Calculated properties

| crystal | system | method | remark | result |
|---|---|---|---|---|
| a free-standing (-101) film of 8 cation layers cut from monoclinic (P21/c) ZrO2 | with 3 HF taken up on each face per 35 Å² cell | r2SCAN+rVV10 | not checked against measurements; sensitive to the arrangement of H | magnitude of the difference between its faces' vacuum levels 0.00 eV; change in ionisation energy from the bare film (from the bulk band edge, mean of both faces) 1.30 eV |
| bare Ru(0001) surface | dichlorobis(cyclopentadienyl)hafnium adsorbed on a full inhibitor layer of acetic acid (bound by AcOH → C2H3O2* + ½ H2; 7.6 per nm²), less one molecule per cell,, supercell area of 1.57 nm² | rev-vdW-DF2//r2SCAN+rVV10 | not checked against measurements | molecular adsorption energy (negative if bound) -0.40 eV |